Simulation summary

Calculations on a neutral S vacancy (site 2 of 4) in WMoS2Se2 (Pm) (24-atom cell, from the pure elements) with MACE-MPA-0+D3(BJ) (machine-learned potential) yield a defect formation enthalpy ΔH<sub>f</sub> of 3.32 eV.
With DFT-PBE, we obtain for a neutral Se vacancy in TlBiSe2 (R-3m) (28-atom cell, from the pure elements) (remark: doubtful: it includes the strain energy of another functional's geometry) a defect formation enthalpy ΔH<sub>f</sub> of 1.43 eV.
Calculations on a neutral H interstitial in Si4CGe3 (Amm2) (32-atom cell, from the pure elements) with MACE-MPA-0 (machine-learned potential) yield a defect formation enthalpy ΔH<sub>f</sub> of -0.68 eV.
With DFT-PBEsol, we obtain for a neutral missing indium atom in monoclinic ordered Sc<sub>0.5</sub>In<sub>0.25</sub>Al<sub>0.25</sub>N (P2/m, monoclinic) (32-atom cell, from the pure elements) (remark: doubtful) a defect formation enthalpy ΔH<sub>f</sub> of 4.57 eV.
With MACE-MPA-0 (machine-learned potential), we obtain for a neutral missing potassium atom (14-fold site) in rhombohedral K<sub>3</sub>Au<sub>3</sub>Sb<sub>2</sub> (R-3m, rhombohedral) (32-atom cell, from the pure elements) a defect formation enthalpy ΔH<sub>f</sub> of 1.12 eV.
With DFT-PBE, we obtain for a neutral missing indium atom in orthorhombic ordered In<sub>0.5</sub>Al<sub>0.5</sub>N (Pmn2<sub>1</sub>, orthorhombic) (32-atom cell, from the pure elements) a defect formation enthalpy ΔH<sub>f</sub> of 5.66 eV.
With DFT-r2SCAN, we obtain for a neutral missing silicon atom (site 2 of 5) in trigonal TaSi<sub>5</sub>C<sub>6</sub> (P3m1, trigonal) (48-atom cell, from the pure elements) a defect formation enthalpy ΔH<sub>f</sub> of 5.75 eV.
With DFT-PBE, we obtain for a neutral missing lithium atom in tetragonal LiAgO (P-42m, tetragonal) (24-atom cell, from the pure elements) a defect formation enthalpy ΔH<sub>f</sub> of 3.06 eV.
Calculations on a neutral missing titanium atom (site 2 of 2) in hexagonal ordered Ti<sub>2</sub>In<sub>0.5</sub>Al<sub>0.5</sub>C (P-6m2, hexagonal) (32-atom cell, from the pure elements) with DFT-PBE yield a defect formation enthalpy ΔH<sub>f</sub> of 5.04 eV.
Calculations on a neutral missing gallium atom in tetragonal ordered Ga<sub>0.5</sub>Al<sub>0.5</sub>P (P-4m2, tetragonal) (32-atom cell, from the pure elements) with DFT-PBEsol (remark: doubtful: it includes the strain energy of another functional's geometry) yield a defect formation enthalpy ΔH<sub>f</sub> of 4.72 eV.
Calculations on a neutral missing lanthanum atom in monoclinic lanthanum oxide (C2/m, monoclinic) (under -2.4% of biaxial strain in the (10-10) plane, 30-atom cell, O-rich) with DFT-r2SCAN yield a defect formation enthalpy ΔH<sub>f</sub> of 3.38 eV.
Calculations on a neutral missing scandium atom in monoclinic ordered Sc<sub>0.5</sub>In<sub>0.5</sub>N (C2/m, monoclinic) (32-atom cell, from the pure elements) with DFT-PBEsol yield a defect formation enthalpy ΔH<sub>f</sub> of 8.99 eV.